First-principles data

compound & case & theory & remark & result \\
\hline
Pt(311) contact on GaN(10-10) with Ga replaced by Zn at the interface & 2.02×10¹⁴ per cm² & HSE06 hybrid DFT & the reference site may not be converged; this method puts another site lower; an idealized interface; the same calculation in r2SCAN failed its lab check on Si and Ge & segregation energy (from the interior of GaN) -1.60 eV \\
interfacial Y_Ti in the C49-TiSi2(010)/Si(001) contact & 1.69×10¹⁴ per cm² & r2SCAN meta-GGA & the contact is strongly strained; a lone dopant may differ; an idealized interface; this method failed its lab check & segregation energy (from the interior of C49-TiSi2) -1.63 eV \\
Ge segregated at the SiO2/Si(001) interface on the Si site, roughened interface model & 1.69×10¹⁴ per cm² & HSE06 hybrid DFT & an idealized interface; this method failed its lab check & segregation energy (from the interior of Si) -0.08 eV; potential step from the dopant (rise of SiO2's bands against Si's) -0.01 eV \\
interfacial carbon impurity on silicon lattice sites, Sc3Si5(11-20) on Si(001) & 1.12×10¹⁴ per cm² & r2SCAN meta-GGA & another sort of site lies lower; an idealized interface; this method failed its lab check & segregation energy (from the interior of Si) -0.51 eV; segregation energy (from the interior of Sc3Si5) -0.93 eV; partition energy (inside Sc3Si5 less inside Si) 0.42 eV; shift of the electron barrier (doped less clean) 0.07 eV \\
interfacial Ge occupying the Si site in the C54-TiSi2(311)/Si(111) contact & 0.43×10¹⁴ per cm² & r2SCAN meta-GGA & the contact is strongly strained; an idealized interface; this method failed its lab check & segregation energy (from the interior of Si) -0.07 eV; segregation energy (from the interior of C54-TiSi2) -0.25 eV \\
Pd dopant on the interfacial Ni site of the NiSi(101)/Si(111) contact & 1.95×10¹⁴ per cm² & HSE06 hybrid DFT & a nearly equal site gives another shift; an idealized interface; the same calculation in r2SCAN failed its lab check & segregation energy (from the interior of NiSi) -0.12 eV; shift of the electron barrier (doped less clean) -0.02 eV \\
interfacial carbon impurity on silicon lattice sites, TiSi(101) on Si(001) & 1.69×10¹⁴ per cm² & HSE06 hybrid DFT & another sort of site lies lower; a lone dopant may differ; an idealized interface; the same calculation in r2SCAN failed its lab check & segregation energy (from the interior of Si) -0.20 eV; segregation energy (from the interior of TiSi) -0.77 eV; partition energy (inside TiSi less inside Si) 0.58 eV; shift of the electron barrier (doped less clean) 0.01 eV \\
F_i at the TiN(001)/Si(001) interface & 1.35×10¹⁴ per cm² & HSE06 hybrid DFT & the contact is strongly strained; an idealized interface; the same calculation in r2SCAN failed its lab check & segregation energy (from the interior of Si) -2.59 eV; segregation energy (from the interior of TiN) -5.39 eV; partition energy (inside TiN less inside Si) 2.79 eV \\